Calculated properties

Within DD-r²SCAN, Ge on N's site in wurtzite GaN in P63mc (net spin 3 μB at charge +2 and 2 μB at charge +1, in a metastable form at charge +1) (remark: the carrier changes its orbital on the way; such barriers missed their lab check, and real ones can be far lower) is found to have a Marcus capture barrier (electron capture at charge +2) of 1.97 eV, a classical capture barrier from the configuration-coordinate curves (hole capture at charge +1) of 0.15 eV and a Marcus capture barrier (hole capture at charge +1) of 0.11 eV.
A mercury-on-aluminum substitution (HgAl) in wurtzite AlN (net spin 2 μB at charge +1 and 1 μB at charge 0) was studied in DD-r²SCAN (remark: such barriers missed their lab check, and real ones can be far lower), where its Marcus capture barrier (hole capture at charge 0) equals 0.09 eV.
Within HSE06, ruthenium in an interstitial position (Ruᵢ) in monoclinic HfO₂ (net spin 1 μB at charge +3 and 2 μB at charge +2) (remark: a lower electronic state was found; the spin is unsure; such barriers missed their lab check, and real ones can be far lower) is found to have a Marcus capture barrier (electron capture at charge +3) of 0.59 eV.
A vacancy of Si next to a vacancy of Si in 4H-SiC in P63mc (on the quasi-cubic site of Si and the quasi-cubic site of Si, net spin 2 μB at charge 0 and 3 μB at charge -1) was studied in HISS (remark: the same atoms are lower as another defect; the spin is unsure; may be a broken-symmetry spin state; other motions may carry the capture; such barriers missed their lab check, and real ones can be far lower), where its Marcus capture barrier (electron capture at charge 0) equals 0.54 eV.
A phosphorus-on-nitrogen substitution (PN) in beta-Si₃N₄ in No. 176 (on the N site with 3 Si neighbours at a mean 1.74 Å, net spin 1 μB at charge +1 and 0 μB at charge 0, in a metastable form at charge +1) was studied in HISS (remark: one charge is never the lowest (negative U); one vibration describes it poorly; such barriers missed their lab check, and real ones can be far lower), where its Marcus capture barrier (hole capture at charge 0) equals 0.01 eV.
Within r2SCAN, Mg on Si's site next to interstitial H in alpha-quartz SiO2 in P3221 (net spin 1 μB at charge 0 and 0 μB at charge -1) (remark: such barriers missed their lab check, and real ones can be far lower) is found to have a Marcus capture barrier (hole capture at charge -1) of 0.06 eV.
An iridium-on-gallium substitution (IrGa) in InGaZnO₄ (indium gallium zinc oxide) in No. 10 (with its cations ordered, net spin 0 μB at charge +2 and 1 μB at charge +1) was studied in r2SCAN (remark: a lower electronic state was found; such barriers missed their lab check, and real ones can be far lower), where its Marcus capture barrier (electron capture at charge +2) equals 0.01 eV, its classical capture barrier from the configuration-coordinate curves (hole capture at charge +1) equals 0.04 eV and its Marcus capture barrier (hole capture at charge +1) equals 0.05 eV.
A substitutional palladium dopant (PdSi) in diamond cubic Si in No. 227 (net spin 1 μB at charge +1 and 0 μB at charge 0) was studied in DD-r²SCAN (remark: the spin is unsure; the carrier changes its orbital on the way; such barriers missed their lab check, and real ones can be far lower), where its Marcus capture barrier (hole capture at charge 0) equals 0.05 eV.
A molybdenum-on-indium substitution (MoIn) in bixbyite In₂O₃ (on the In site with 6 O neighbours at a mean 2.19 Å, net spin 1 μB at charge +2 and 2 μB at charge +1, in a metastable form at charge +2) was studied in HISS (remark: the host also self-traps holes; such barriers missed their lab check, and real ones can be far lower), where its Marcus capture barrier (hole capture at charge +1) equals 0.44 eV.
Within DD-r²SCAN, a carbon-on-oxygen substitution (CO) in monoclinic Ga₂O₃ (on the O site with 3 Ga neighbours at a mean 1.87 Å, net spin 1 μB at charge +1 and 0 μB at charge 0) (remark: one charge is never the lowest (negative U); the host also self-traps holes; such barriers missed their lab check, and real ones can be far lower) is found to have a Marcus capture barrier (hole capture at charge 0) of 0.23 eV.
A ruthenium-on-zirconium substitution (RuZr) in monoclinic ZrO₂ (net spin 0 μB at charge -2 and 1 μB at charge -3) was studied in HSE06 (remark: a lower electronic state was found; one charge is never the lowest (negative U); one vibration describes it poorly; the host also self-traps holes; from an extrapolated curve; such barriers missed their lab check, and real ones can be far lower), where its Marcus capture barrier (hole capture at charge -3) equals 0.82 eV.